Simulation summary

DFT-r2SCAN predicts that Rb2TiHF7 (space group P21/m) has a formation energy per atom of -3.20 eV/atom. DFT-r2SCAN predicts that Zr3Co2In3 (space group P-62m) has a formation energy per atom of -0.40 eV/atom. r2SCAN+rVV10 gives BaSrSiSe₄ (space group P2₁/m, no. 11) a formation energy per atom of -1.65 eV/atom. DFT-r2SCAN gives SrMgGa₂Si (space group Imm2, no. 44) a formation energy per atom of -0.39 eV/atom. DFT-r2SCAN predicts that Hf₃Pt₁₂Al (space group P4/mmm, no. 123) has a formation energy per atom of -1.05 eV/atom. DFT-r2SCAN predicts that Y₃BS₂ (space group Fddd, no. 70) has a formation energy per atom of -1.71 eV/atom. DFT-r2SCAN predicts that K₂CdZnF₆ (space group Fm-3m, no. 225) has a formation energy per atom of -2.76 eV/atom. DFT-r2SCAN predicts that SmZn₃ (space group Pnma, no. 62) has a formation energy per atom of -0.40 eV/atom.